DFT results

At the HSE06 level, Ge5Si4C in Imm2 (+3% biaxial strain in the (001) plane) (remark: doubtful) shows a calculated E_g (direct) of 0.281 eV. According to r²SCAN+rVV10, PbSrSTe in R3m has a formation enthalpy of -1.4 eV per atom. At the HSE06+D3(BJ) level, 3R-TaSe₂ (under 8 GPa) shows a density of states within about 0.2 eV of the Fermi energy of 0.570 states/eV per atom and an average electron speed at the Fermi level of 3.960 10⁵ m/s. At the GAM level, Mn3Fe3Pt2Ni2 in P4mm (at 6 GPa) shows a calculated bandgap energy of 0.0 eV. According to PBEsol+DMFT, FeCo4Pt6Zn in Pmm2 has a maximum long-time d-shell magnetic moment in the paramagnetic phase of 2.560 μB and a maximum equal-time d-shell moment of 2.797 μB. At the TASK level, half-Heusler TiPtGe (+1.5% axial strain in the [110] direction) shows a calculated E_g (direct) of 2.061 eV. According to LDA, Au₂SnSb₂ in R3̄m (biaxial ε_∥ = +1.5%, (0001) plane) has a density of states within about 0.2 eV of the Fermi energy of 0.493 states/eV per atom, a strain energy E_s of 2.008 meV atom⁻¹ and an average in-plane stress (tensile positive) of 0.992 GPa. According to LDA, TaFe₇ in Fm3̄m (fixed TaPd₇ cell) has a density of states within about 0.2 eV of the Fermi energy of 1.418 states/eV per atom, an electron spin polarization in an energy window around E_F of -84.71 % and a maximum local spin moment of 2.969 μB.